Calculated properties

Formula & Symmetry & System & Method & Result \\
\hline
fergusonite gadolinium orthoniobate & - & Hf on the Nb site, 1/4 substitution & PBEsol & total spin magnetic moment of the cell 27 μB; largest on-site spin moment 6.850 μB \\
Zr6Al2P & P31m & - & PBEsol & DOS within ~0.4 eV of E$_{F}$ 1.029 states/eV per atom \\